First-principles data

According to PET-OMat-S (machine-learned potential), the (110) surface of B2 RuAl (Pm-3m) (4.2 Å film) has a surface energy of 2.23 J/m². At the DFT (PBE) level, the (11-20) surface of In2Al3P2As3 (R3m) (6.2 Å film) shows a surface energy of 0.65 J/m². According to DFT (PBE), the (11-20) surface of GeSiCSn (R3m) (7.5 Å film) (remark: doubtful: it includes the strain energy of another functional's geometry) has a surface energy of 1.10 J/m². At the DFT (PBEsol) level, the (010) surface of CoFe (P21/m) (7.9 Å film) shows a surface energy of 2.70 J/m². At the DFT-LDA level, the (100) facet of Cu2Sb-type manganese aluminum germanide (No. 129) (5.8 Å film) (remark: doubtful: it includes the strain energy of another functional's geometry) shows a surface energy of 1.79 J/m². According to DFT (PBEsol), the (110) facet of Ti₂AuCu (No. 99) (9.0 Å film) has a surface energy of 1.85 J/m². At the DFT (PBE) level, the (101̄1) facet of hcp rhodium (8.2 Å film) (remark: doubtful: it includes the strain energy of another functional's geometry) shows a surface energy of 2.09 J/m². According to DFT (PBEsol), the (110) surface of RuNiGe2 (P4/mmm) (8.5 Å film) has a surface energy of 0.97 J/m². According to DFT (PBEsol), the (010) facet of orthorhombic lithium thiogallate (15.8 Å film) has a surface energy of 0.53 J/m². At the DFT (PBEsol) level, the (010) facet of Ni₂GeSi (No. 26) (11.3 Å film) shows a surface energy of 2.26 J/m². At the r2SCAN+D3(BJ) level, the (112̄0) facet of InGaNAs (No. 160) (3.7 Å film) (remark: doubtful: it includes the strain energy of another functional's geometry) shows a surface energy of 0.13 J/m². At the MACE-MPA-0 (machine-learned potential) level, the (010) facet of RhCo₄ (No. 71) (7.0 Å film) shows a surface energy of 2.41 J/m². According to DFT (PBEsol), the (010) facet of PtPdSi₂ (No. 31) (11.1 Å film) has a surface energy of 1.79 J/m². At the DFT (PBEsol) level, the (001) facet of Mg₆SiSn₂ (No. 71) (21.0 Å film) shows a surface energy of 0.71 J/m². According to DFT (PBEsol), the (101) surface of Bi2O2Se (I4/mmm) (7.4 Å film) has a surface energy of 0.47 J/m². At the DFT (PBEsol) level, the (100) facet of rutile molybdenum dioxide (No. 136) (11.7 Å film) (remark: doubtful: it includes the strain energy of another functional's geometry) shows a surface energy of 1.39 J/m². According to DFT (PBE), the (010) surface of orthorhombic MgSiN2 (Pna21) (13.0 Å film) has a surface energy of 1.91 J/m². At the MACE-MPA-0 (machine-learned potential) level, the (101̄0) facet of Co₂Cu (No. 164) (8.5 Å film) shows a surface energy of 2.21 J/m². According to PBE+D3(BJ), the (112̄0) facet of wurtzite magnesium selenide (6.3 Å film) (remark: doubtful: it includes the strain energy of another functional's geometry) has a surface energy of 0.62 J/m². According to SevenNet-l3i5 (machine-learned potential), the (100) facet of AgCuNiSn (No. 31) (6.5 Å film) has a surface energy of 0.97 J/m². According to DFT-LDA, the (111) surface of L12 AuCu3 (Pm-3m) (4.3 Å film) has a surface energy of 1.94 J/m². According to DFT (r2SCAN), the (110) surface of Ru2FeSi (Fm-3m) (4.2 Å film) (remark: doubtful: it includes the strain energy of another functional's geometry) has a surface energy of 2.47 J/m². At the DFT (PBEsol) level, the (100) facet of CuBiOTe (No. 129) (10.0 Å film) shows a surface energy of 0.44 J/m². At the DFT (r2SCAN) level, the (112̄0) facet of CdHgZn₃S₅ (No. 160) (7.8 Å film) (remark: doubtful: it includes the strain energy of another functional's geometry) shows a surface energy of 0.37 J/m².